compound  space group  functional  remark  heat of formation [eV atom⁻¹]  experimental value
Zr-Sn compound Zr$_3$Sn  Pmmn  DFT-r2SCAN  -  -0.39  -
magnesium gallium titanium oxide MgGa$_2$TiO$_6$  R3  DFT-HSE06  -  -2.48  -
W-Ni-Ga compound WNiGa  P-62m  DFT-HSE06  doubtful: it includes the strain energy of another functional's geometry  0.16  -
KLiBe2Bi2  P-3m1  mBEEF  -  -0.12  -
Pt-Ag compound PtAg$_5$  Cmmm  N12  -  -0.01  -
Ti-Cu-Zn compound Ti$_2$CuZn  I4/mmm  DFT-r2SCAN  -  -0.12  -
YSbO$_4$  I4$_1$/a  DFT-HSE06  -  -2.42  -
manganese aluminum silicide MnAl$_2$Si  P6$_3$/mmc  WC  -  -0.32  -
SrMgZn2  Amm2  DFT-HSE06  -  -0.10  -
CdCaAsCl  R-3m  PET-OMAD-S+D3(BJ) (machine-learned potential)  -  -1.31  -
titanium zirconium molybdenum carbide Ti$_4$ZrMo$_3$C$_4$  R3m  DFT-r2SCAN  -  -0.50  -
Zr-Au-Al compound ZrAuAl  F-43m  LAK  -  -0.58  -
δ-SnAu  P6$_3$/mmc  DFT-PBEsol  -  -0.21  formation enthalpy = -30.1 kJ/mol (NiAs type, 298 K)
IrSiS  P21/c  PET-MAD-S 1.6 (machine-learned potential)  -  -0.72  -
Ga$_2$Mg$_2$S$_2$Se$_3$  P-3m1  PET-OMat-S+D3(BJ) (machine-learned potential)  -  -1.01  -
zinc tin selenide Zn$_2$SnSe$_4$  I-42m  PET-OMat-S (machine-learned potential)  -  -0.54  -
PbSiCSn  R3m  TM  -  0.59  -
Ba-Ca-Au-Bi compound BaCaAuBi  F-43m  DFT-r2SCAN  -  -0.94  -
tungsten vanadium boride W$_2$VB$_4$  Immm  optB88-vdW  doubtful: it includes the strain energy of another functional's geometry  -0.47  -
Mo-Au compound MoAu$_5$  Cmmm  DFT-HSE06  not the ground state  0.23  -
TiMo2Ir  F-43m  RPA@r2SCAN  -  -0.30  -
Ca2ICl3  Cm  HSE06+D3(BJ)  -  -2.54  -
PtLaGe$_2$Si  I4mm  rev-vdW-DF2  -  -0.73  -
Ta-W-Ti compound TaW$_2$Ti  Imm2  DFT (LDA)  -  -0.09  -